First-principles data

wurtzite GaAs, carriers: electrons, level: amset-hse06, length: 16, thickness: 5, oxide: 1, gates: 2, supply: 0.7, off: -8, mobility: 2130 / HSE06 hybrid DFT / POP scattering rate for electrons in the channel: 5.5 per ps